Simulation summary

1. gaseous Ni(dmap)2, dmap: 1-dimethylamino-2-propoxide: r2SCAN-D4//ωB97X-D3(BJ) relative energy of the triplet state (singlet taken as zero) 21.1 kJ mol⁻¹
2. parallel bilayer of CdI2-type CaCl2 on InSe midway between AbbA BcA and AbbA CaB stacking, sites lettered from the bottom, anions in capitals, strained to a common lattice: HSE06-D3(BJ) on r2SCAN+rVV10 geometries (remark: not checked against measurements; sensitive to the layer spacing, which this method didn't relax) ΔE relative to the AbbA BcA configuration 19.96 meV per unit cell
3. an isolated pair of neutral Rb and La atoms, lowest electronic state found, relative to the separate atoms: scalar-relativistic CCSD(T) (remark: not checked against measurements) interatomic potential at 0.4 Å 5548.8 eV, interatomic potential at 0.45 Å 3958.2 eV, interatomic potential at 0.5 Å 2930.4 eV, interatomic potential at 0.7 Å 1005.8 eV, interatomic potential at 0.8 Å 612.9 eV, interatomic potential at 0.9 Å 397.0 eV
4. the reaction Zn(C2H5)(acac)* → Zn(C2H5)* + acac* on Cu(111), acac: acetylacetonate: RPBE//rev-vdW-DF2 (remark: this method puts whole depositions too far uphill) reaction energy with each species adsorbed separately 0.05 eV
5. F-43m InAs containing 5.6×10²⁰ cm⁻³ of S_As defects (3.12% of As sites), periodic array of neutral dopants, at the undoped r2SCAN+rVV10 lattice, no spin-orbit coupling: LAK on r2SCAN geometries (remark: the same calculation in HSE06 missed its lab check) calculated Eg(doped) − Eg(undoped), taken between host-like band edges -0.041 eV
6. the aqueous equilibrium C7H6NO4⁺ ⇌ C7H5NO4 + H⁺, ligand, in any protonation state: dipicolinate: ωB97M-V/SMD//B3LYP-D4 with no outer waters and a literature proton hydration energy (remark: this method missed its lab check; the method's mean absolute error on like measurements is 3.0 log units) acid ionization constant (pK_a) at 25 °C -5.4, ΔG°_rxn(25 °C) -30.7 kJ mol⁻¹
7. (001)-oriented polar orthorhombic Hf0.5Zr0.5O2 (space group Pca2_1) between short-circuited titanium-terminated TiN(111) electrodes, 8 cation planes thick, ordered alloy, rock-salt TiN strained to fit the film, abrupt single-domain model, polarization counted from cubic fluorite, with 1/2 O removed for each outermost cation at its top interface, polarized away from the top interface: TASK on r2SCAN+rVV10 geometries (remark: not checked against measurements; the film became distorted at an interface) out-of-plane internal field E_int in the film (positive if parallel to the polarization) -3.6 MV/cm
8. WC (space group P-6m2), free-standing 1.75 nm thick (11-20) film, 12 atomic layers: PBEsol on rescaled r2SCAN geometries (remark: functionals differ widely on its moments) DOS at EF 0.258 states/(eV atom)
9. gaseous 1,4-C6H4(NH2)2, name: 1,4-diaminobenzene: ωB97X-D3(BJ) bond distance d(N–H) 1.009 angstrom, bond distance d(C–N) 1.410 angstrom, shortest C–C bond distance 1.394 angstrom, greatest internuclear distance between two C atoms bonded to each other 1.400 angstrom, bond distance d(C–H) 1.095 angstrom
10. hydroxylated monoclinic HfO2(-111) surface (2.3 terminal OH/nm², 2.3 bridging OH/nm²), Hf atom (in C9H21HfO3; bonded to 3 O, and to 2 O of the surface) of the adsorbed product of the step O-H* + Hf(OiPr)4 → O-Hf(OiPr)3* + iPrOH, coverage 0.76 per nm²: r2SCAN+rVV10 (remark: the product may have lower forms) minimum bond distance r_min(Hf–O) 1.94 angstrom, longest Hf–O bond length 2.07 angstrom, shortest Hf–O_surf bond distance 1.92 angstrom, d_max(Hf–O_surf) 2.15 angstrom, height above the topmost non-hydrogen atom of the adsorbate-free surface 0.8 angstrom
11. one added water molecule (whole or as two hydroxyls) in amorphous In-Ga oxide (In:Ga = 1:2), at a site beside a void where it rests at charge 0 as two hydroxyls, with O bonded to Ga at 1.92 Å, Ga at 2.12 Å, In at 2.48 Å, and O bonded to Ga at 1.98 Å, Ga at 1.98 Å, Fermi level at the conduction band minimum, against water vapour: hybrid DFT (HSE06) (remark: a learned potential made the glass; not checked against measurements, and a related check on crystals missed; without dispersion; one site in one model) charged-state formation energy (q = 0) -0.91 eV
12. amorphous mixed oxide of indium, gallium and zinc in the atomic proportions 3:1:1, In atom (with a share of the trapped electrons; neighbours O at 2.17, 2.19, 2.22 and 2.28 Å; nearest metal In at 2.80 Å; 1.95 Å from the defect) at an O vacancy (charge 0; the missing O was bonded to 3 In; nearest metals In at 1.7 Å, In at 2.0 Å, In at 2.6 Å, Zn at 3.3 Å and In at 3.6 Å): r2SCAN ΔSCF (remark: not checked against measurements; a learned potential made the glass) XPS chemical shift ΔEb of the In 3d level relative to its mean in the defect-free film -0.31 eV